Computed values

## zinc-blende GaAs (F$\bar{4}$3m, no. 216), sodium substituting for gallium, charge -1, spin 1/2, about C3v symmetry, nucleus: As with 4 Ga at 2.45 to 2.46 Å, 3.59 Å from the atom with the most spin, mean of 3 alike
HSE06 results
⁷⁵As nuclear quadrupole coupling constant: 7.46 MHz
electric field gradient asymmetry parameter: 0.37
∫(ρ↑ − ρ↓) dV over the atom's Voronoi cell: 0.047 electrons
N$_{s}$↑ − N$_{s}$↓ in the atom's PAW sphere: 0.002 electrons
atomic p spin population ρ$_{p}$ (PAW sphere): 0.027 electrons
integrated d spin density inside the atomic PAW sphere: 0.001 electrons